{"formula": "rhombohedral TaV4", "sg": "R-3m", "xc": "PET-MAD-S 1.6 (machine-learned potential)", "modulus of rigidity (Hill average) [GPa]": 34.12, "Hill-averaged Young's modulus [GPa]": 95.11, "elastic tensor component C11 [GPa]": 190.0, "elastic tensor component C12 [GPa]": 123.1, "elastic tensor component C13 [GPa]": 133.1, "elastic tensor component C33 [GPa]": 186.7}
{"formula": "hexagonal NbMoS2Se2", "sg": "P-6m2", "xc": "rVV10", "DOS within ~0.2 eV of E_F [states/eV per atom]": 0.611, "modulus of rigidity (Hill average) [GPa]": 26.54, "Hill-averaged Young's modulus [GPa]": 67.92, "elastic tensor component C11 [GPa]": 162.9, "elastic tensor component C12 [GPa]": 49.33, "elastic tensor component C13 [GPa]": 13.51}
{"formula": "monoclinic MoGeSi", "sg": "C2/m", "xc": "DFT (PBEsol)", "intrinsic resistivity at 300 K [μΩ·cm]": 18.9}
{"formula": "B20 RuGe", "case": "-1% uniaxial strain along [111]", "xc": "r2SCAN meta-GGA", "remark": "without LO-TO splitting", "highest-frequency Γ mode without LO–TO splitting [1/cm]": 304}